compound	space group	functional	result
Y4Cu3Al5	Amm2	r2SCAN	net magnetization 0.00 Bohr magnetons per atom
LiCu3HfS4	P-43m	HSE06	calculated direct band gap 3.21 eV; theoretical density 4.69 g/cm³; formation energy ΔE_cp relative to the most competing phases 6 meV atom⁻¹
Ge3N4	P63/mmc	r2SCAN	mean atomic volume 11.4 Å3/atom
NiSeO3	Pnma	PBE	calculated band gap E_g 1.26 eV